Simulation summary

Within r2SCAN+D3(BJ), Si2GeO6 [Cm] (remark: doubtful: it includes the strain energy of another functional's geometry) is found to have an energy of mixing from GeO2 and SiO2 in the C2/m structure of 24.61 meV/atom.